Computed values

We ran PBE on the neutral Li interstitial (Li_i) in Si2CGe in P3m1, No. 156 (32-atom cell, from the pure elements) and found that its defect formation enthalpy ΔHf is 1.07 eV.
We ran PBEsol on a neutral O vacancy (next to 3 Ga) in In2GaAlO6 in P-6m2 (30-atom cell, from the pure elements) and found that its defect formation enthalpy ΔHf is 4.32 eV.
We ran PBEsol on a neutral S vacancy (VS) (site 5 of 6) in BeCd3Zn2S6 in P3m1, No. 156 (36-atom cell, from the pure elements) and found that its defect formation enthalpy ΔHf is 2.07 eV.
We ran rev-vdW-DF2 on a neutral Mo vacancy (VMo) in HfMoSe3Te in P3m1, No. 156 (24-atom cell, from the pure elements) and found that its defect formation enthalpy ΔHf is 4.76 eV.
When a neutral Zn-on-Hg antisite (next to 1 S and 3 Se) in Hg2Zn2S3Se in P3m1 (32-atom cell, from the pure elements) is calculated with MACE-MPA-0 (machine-learned potential), the defect formation enthalpy ΔHf is -1.32 eV.
We ran PET-OMat-S (machine-learned potential) on a neutral S vacancy (VS) in a sheet of tungsten(IV) sulfide (WS2) (36-atom cell, S-rich) and found that its defect formation enthalpy ΔHf is 3.03 eV.
When a neutral As vacancy (VAs) in molybdenum monoarsenide (MoAs) in P63/mmc, No. 194 (32-atom cell, Mo-rich) is calculated with r2SCAN, the defect formation enthalpy ΔHf is 2.49 eV.
When a neutral Ge vacancy (VGe) (site 1 of 3) in ordered Ge1.5Si1.5N4 in Pm, No. 6 (28-atom cell, from the pure elements) is calculated with PET-OMat-S (machine-learned potential), the defect formation enthalpy ΔHf is 8.75 eV.
When a neutral Ga antisite on the P site (GaP) (next to 4 Ga) in InGa2P3 in P63mc, No. 186 (36-atom cell, from the pure elements) is calculated with PBEsol, the defect formation enthalpy ΔHf is 2.28 eV.
We ran PBEsol on a neutral Al vacancy (VAl) (8-fold site) in IrCu2Al3 in Cmmm, No. 65 (24-atom cell, from the pure elements) and found that its defect formation enthalpy ΔHf is 1.47 eV.
We ran r2SCAN+rVV10 on a neutral Ba vacancy (VBa) in BaAg2O2 in I41/amd, No. 141 (30-atom cell, from the pure elements) and found that its defect formation enthalpy ΔHf is 7.24 eV.
When a neutral Mo vacancy (VMo) (site 2 of 2) in TaMo3N4 in P-6m2, No. 187 (32-atom cell, from the pure elements) is calculated with SevenNet-l3i5 (machine-learned potential), the defect formation enthalpy ΔHf is 0.38 eV.
We ran r2SCAN on a neutral C vacancy (VC) in spherocobaltite (cobaltous carbonate) (40-atom cell, from the pure elements) (remark: doubtful: it includes the strain energy of another functional's geometry) and found that its defect formation enthalpy ΔHf is 5.88 eV.
When a neutral Ga vacancy (VGa) in L12 LuGa3 (32-atom cell, Lu-rich) is calculated with MACE-MPA-0 (machine-learned potential), the defect formation enthalpy ΔHf is 0.37 eV.
When a neutral Si antisite on the C site (SiC) in GeSi4C in P3m1, No. 156 (24-atom cell, from the pure elements) is calculated with r2SCAN (remark: doubtful: it includes the strain energy of another functional's geometry), the defect formation enthalpy ΔHf is -1.42 eV.
When a neutral In vacancy (VIn) (next to 1 Ga and 3 Te) in ordered In0.5Ga0.5Se0.75Te0.25 in P3m1, No. 156 (32-atom cell, from the pure elements) is calculated with MACE-MPA-0+D3(BJ) (machine-learned potential), the defect formation enthalpy ΔHf is 1.16 eV.
We ran PBE on a neutral As vacancy (VAs) in Ca2AuAs in Immm, No. 71 (under -3% of biaxial strain in the (110) plane (on the ordered crystal's own axes), 32-atom cell, from the pure elements) (remark: doubtful: it includes the strain energy of another functional's geometry) and found that its defect formation enthalpy ΔHf is 2.33 eV.
We ran rev-vdW-DF2 on the neutral Ru self-interstitial (Ru_i) in YRu2Si2 in I4/mmm, No. 139 (25-atom cell, from the pure elements) (remark: doubtful: it includes the strain energy of another functional's geometry) and found that its defect formation enthalpy ΔHf is 2.99 eV.
When a neutral Ga vacancy (Vac_Ga) in GaVTe4 in P2/m, No. 10 (24-atom cell, from the pure elements) is calculated with PBE+D3(BJ), the defect formation enthalpy ΔHf is 0.92 eV.
We ran RPBE on a neutral Y interstitial in YLuTa2O8 in C2 (24-atom cell, from the pure elements) (remark: doubtful: it includes the strain energy of another functional's geometry) and found that its defect formation enthalpy ΔHf is 3.93 eV.
We ran LDA on the neutral H interstitial (H_i) in nickel (Ni) (27-atom cell, from the pure elements) and found that its defect formation enthalpy ΔHf is -0.22 eV.
When a neutral Pb-on-Sb antisite in PbSbO2Br in I4mm (25-atom cell, from the pure elements) is calculated with PBE, the defect formation enthalpy ΔHf is 0.31 eV.
When a neutral Mo antisite on the W site (MoW) (site 2 of 2) in NbW2MoS8 in Pmm2, No. 25 (24-atom cell, from the pure elements) is calculated with r2SCAN+rVV10 (remark: doubtful: it includes the strain energy of another functional's geometry), the defect formation enthalpy ΔHf is -0.26 eV.
When a neutral C vacancy in Ti3NbCN3 in R3m (32-atom cell, from the pure elements) is calculated with r2SCAN (remark: doubtful: it includes the strain energy of another functional's geometry), the defect formation enthalpy ΔHf is 1.17 eV.
When a neutral N vacancy (VN) (site 3 of 3) in GaAl5N6 in P31m, No. 157 (36-atom cell, from the pure elements) is calculated with RPBE+D3 (remark: doubtful: it includes the strain energy of another functional's geometry), the defect formation enthalpy ΔHf is 5.06 eV.
We ran PBE on a neutral Mg vacancy (VMg) in ordered Mg0.5Zn0.5O in Pmn21, No. 31 (32-atom cell, from the pure elements) and found that its defect formation enthalpy ΔHf is 8.12 eV.
When a neutral N vacancy (VN) (site 2 of 2) in Hf5CN4 in Immm, No. 71 (30-atom cell, from the pure elements) is calculated with PBEsol, the defect formation enthalpy ΔHf is 3.74 eV.
When a neutral lattice vacancy (VLi) (site 2 of 2) in 9R elemental lithium in R-3m, No. 166 (48-atom cell, from the pure elements) is calculated with MEAM (force field), the defect formation enthalpy ΔHf is 0.50 eV.
When a neutral Sb vacancy (VSb) (site 3 of 3) in Al3AsSb2 in P-4m2, No. 115 (24-atom cell, from the pure elements) is calculated with PBE, the defect formation enthalpy ΔHf is 3.26 eV.
When a neutral B vacancy in a sheet of BP (32-atom cell, P-rich) is calculated with MACE-MPA-0+D3(BJ) (machine-learned potential), the defect formation enthalpy ΔHf is 2.64 eV.
When a neutral Ga-on-P antisite (next to 3 Ga and 1 In) in InGaP2 in Pmn21 (under -2.25% of biaxial strain in the (001) plane, 32-atom cell, from the pure elements) is calculated with LDA (remark: doubtful: it includes the strain energy of another functional's geometry), the defect formation enthalpy ΔHf is 2.12 eV.
We ran PW91 on a neutral W vacancy in NbWCN in Pmm2 (32-atom cell, from the pure elements) (remark: doubtful: it includes the strain energy of another functional's geometry) and found that its defect formation enthalpy ΔHf is 3.66 eV.